Compound & Case & Method & Remark & Result \\
\hline
Ti on InAlAs2(001) & - & r2SCAN & - & interface energy -0.67 J/m² \\
TaN(10-10) [P-6m2]/Na$_{3}$AgO$_{2}$(110) & - & r²SCAN+rVV10 & this method failed a lab check: work of separation & work of separation 1.37 J/m² \\
Y$_{2}$O$_{3}$(110)/Ni(111) interface & - & r²SCAN+rVV10 & this method failed a lab check: a work of adhesion's change between two substrates & work of separation 1.53 J/m²; work of adhesion (at most twice the metal's surface energy) 1.53 J/m²; contact angle 112 degrees \\
In in place of Si at the interface of Ti5Si3(0001) on Si(111) & 1.95×10¹⁴ per cm² & r2SCAN & another sort of site lies lower; an idealized interface; this method failed its lab check & shift of the electron barrier (doped less clean) 0.02 eV \\
TiIr on GaN(000-1) & - & r2SCAN & - & interface energy 0.09 J/m² \\
Cs(110)/GdVO$_{4}$(110) & - & r²SCAN+rVV10 & this method failed a lab check: work of separation & work of separation 0.72 J/m² \\
RhSi(100)/MgO(100) & - & r²SCAN+rVV10 & this method failed a lab check: work of separation & work of separation 0.84 J/m² \\
Zn on CdSe(10-10) & - & r2SCAN & - & interface energy 0.29 J/m² \\
Ni(111)/NaI(110) & - & r²SCAN+rVV10 & this method failed a lab check: work of separation & work of separation 0.69 J/m² \\
Pt$_{2}$Ge$_{3}$(100)/tetragonal HfO$_{2}$(101) & - & r²SCAN+rVV10 & - & shortest distance across 2.20 Å; interface dipole -0.06 eV \\
Zn$_{3}$Sn electrode on amorphous Al$_{2}$O$_{3}$ & - & r²SCAN with HSE06 band edges & a learned potential made the glass; doubtful & hole barrier 4.295 eV \\
BeO(11-20)/Gd$_{3}$NbO$_{7}$(111) & - & r²SCAN+rVV10 & - & work of separation 1.48 J/m²; shortest distance across 1.60 Å; interface dipole 1.82 eV \\
V-terminated V$_{2}$AlC(0001)/Ru(0001) interface & - & r²SCAN+rVV10 & - & spacing 2.12 Å \\
WSi$_{2}$/Si(111) Schottky contact, with Ca segregation & - & r²SCAN with HSE06 band edges & this method failed its lab check & electron barrier 0.37 eV; hole barrier 0.75 eV \\
Ni$_{3}$Si/Si(111) Schottky contact, with Ag segregation & - & r2SCAN & - & interface energy 0.70 J/m² \\
amorphous Al0.6P0.4O1.9 on InGaP2 & - & r²SCAN with hybrid band edges & a learned potential made the glass; this method failed its lab check & electron barrier 3.398 eV; hole barrier 3.482 eV \\
BaTiO$_{3}$/BaZr$_{0.5}$Ti$_{0.5}$O$_{3}$ heterojunction, (001) orientation, at the in-plane lattice constant of BaTiO$_{3}$ & - & a dielectric-dependent hybrid + spin-orbit coupling & this method failed a lab check: barrier for electrons & electron barrier from the first layer into the second 0.488 eV \\
SrCaSi(001)/PbClF(001) interface & - & r²SCAN+rVV10 with HSE06 band edges & - & valence offset (film less substrate) 3.39 eV \\
Sr0.5Pb0.5GeO3/LaGaO3 on LaGaO3(001) & - & a dielectric-dependent hybrid + spin-orbit coupling & this method failed a lab check: barrier for electrons & electron barrier from the first layer into the second 3.891 eV \\
Ta2Ni on ZnS(110) & - & r²SCAN with HSE06 band edges & this method failed its lab check & electron barrier 0.74 eV; hole barrier 2.62 eV \\
NiSi(001)/tetragonal YSi$_{2}$(103) & - & r²SCAN+rVV10 & - & work of separation 2.23 J/m²; shortest distance across 2.25 Å; contact potential 0.41 eV \\
VTe$_{2}$/1L-PtTe$_{2}$ & - & r²SCAN+rVV10 with HSE06 band edges & this method failed a lab check: a barrier's change between two contacts, against spectra & electron barrier 0.678 eV; hole barrier -0.027 eV \\
CrB$_{4}$(001)/WB$_{2}$(0001) & - & r²SCAN+rVV10 & - & work of separation 5.91 J/m²; shortest distance across 2.19 Å; contact potential 0.15 eV \\
Bi substituting for Ge or Si at the Si$_{0.75}$Ge$_{0.25}$/Si(001) heterointerface & 0.84×10¹⁴ cm⁻² & r2SCAN & the alloy is an ordered stand-in & segregation energy (from the interior of Si) -0.04 eV; segregation energy (from the interior of Si0.75Ge0.25) 0.01 eV \\
AlAs(100)/MgGeP$_{2}$(001) interface, fit 2 & - & r²SCAN+rVV10 with HSE06 band edges & not checked against measurements & valence offset (film less substrate) 0.12 eV; conduction offset (film less substrate) 0.02 eV \\
Ra(110)/GaP(110) & - & r²SCAN+rVV10 & - & shortest distance across 3.26 Å; interface dipole -2.04 eV \\
Mg$_{2}$V$_{2}$O$_{7}$(001)/K$_{2}$O(111) & - & r²SCAN+rVV10 & - & work of separation 0.78 J/m²; shortest distance across 1.93 Å; interface dipole 2.51 eV \\
Mo(110) on Mo-ended Mo3Si(001) (A15 structure) & - & r²SCAN+rVV10 & - & work of separation 4.40 J/m²; work of adhesion (at most twice the metal's surface energy) 4.40 J/m²; contact angle 72 degrees; spacing 1.81 Å \\
PbS(100)/SnO$_{2}$(100) & - & r²SCAN+rVV10 & - & work of separation 0.39 J/m²; shortest distance across 2.59 Å; interface dipole -1.02 eV \\
ZnO(11−20)/Pt$_{3}$Sn(111) interface & - & r²SCAN+rVV10 & this method failed a lab check: a work of adhesion's change between two substrates & work of separation 1.62 J/m²; work of adhesion (at most twice the metal's surface energy) 1.62 J/m²; contact angle 93 degrees \\
TiW(100) [bcc (100)]/rhombohedral GeTe(11-20) & - & r²SCAN+rVV10 & - & shortest distance across 2.46 Å; interface dipole -0.66 eV \\
MgF$_{2}$(110)/YF$_{3}$(010) & - & r²SCAN+rVV10 & - & work of separation 0.88 J/m²; shortest distance across 1.92 Å; interface dipole 1.09 eV \\